Si0.5Ge0.5(100)-(2×1), with one H on each dimer atom, then modified (added HCl: 3.3 per nm²), recoil ejection of GeHSiCl3 from the surface, kick along the outward normal to the group GeHSiCl3 as a whole, which has 1 Ge-Ge and 1 Ge-Si bonds to the surface and whose Ge lies 3.46 Å below the highest atom, 1.22 nm² cell at 0 K, one trajectory after a recoil of 9.963 eV
functional: r2SCAN molecular dynamics
Δz(GeHSiCl₃, t = 18.39 fs): 0.550 Å
Δz(GeHSiCl₃, t = 35.99 fs): 1.04 Å
Δz(GeHSiCl₃, t = 55.79 fs): 1.54 Å
Δz(GeHSiCl₃, t = 90.99 fs): 2.01 Å
Δz(GeHSiCl₃, t = 126.19 fs): 2.51 Å
Δz(GeHSiCl₃, t = 137.19 fs): 3.07 Å